Computed values

BEEF-vdW gives Co1 Sb1 Ti2 [P2$_1$/m, #11] (remark: doubtful: it includes the strain energy of another functional's geometry) a formation energy of -0.34 eV/atom.
LDA gives Ba2 Co3 Pb4 Rh3 [P6/mmm, #191] ((2,2) superlattice) a density of states within about 0.4 eV of the Fermi level of 0.999 states/eV per atom, a spin polarisation near the Fermi level of -30.14 % and a largest spin moment on one atom of 0.412 μB.
PBEsol+SOC gives PuSn2 [P6/mmm] a density of states within about 0.4 eV of the Fermi level of 1.892 states/eV per atom, a largest spin moment on one atom of 5.054 μB and a largest orbital moment on one atom, in size of 2.171 μB.
r²SCAN predicts that ordered Mg$_{0.5}$Cd$_{0.5}$Te$_{0.5}$Se$_{0.5}$ [P4/mmm, #123] ((3,3) superlattice) has a volume of 24.8 Å³/atom.
HSE gives Ge1 N1 Sr1 [P4/nmm, #129] an elastic Debye temperature of 308.2 K.
GGA-PBEsol predicts that Au4 Bi1 In4 Sn1 [P3m1, #156] ((2,2) superlattice) (remark: doubtful: differences from other cells or methods may come from unequal k-meshes, smearings or other settings) has a density of states within about 0.4 eV of the Fermi level of 0.430 states/eV per atom.
PET-OMat-S (machine-learned potential) gives HfSc2Au [P4/mmm] a formation energy of -0.38 eV/atom.
GGA-PBEsol gives Ag1 Cu1 La4 Pd4 [Pmmm, #47] ((1,1) superlattice) a volume of 23.0 Å³/atom.